DFT results

Co1 Cu1 Ti1 (I4mm, no. 107) | TM | net magnetic moment 0.2 μB/atom
willemite-type Zn₂GeO₄, -1% uniaxial strain along [0001] | PBEsol | theoretical band gap 2.1 eV; vs observed: unstrained Zn2GeO4 (R-3): band gap = 4.9 eV (300 K)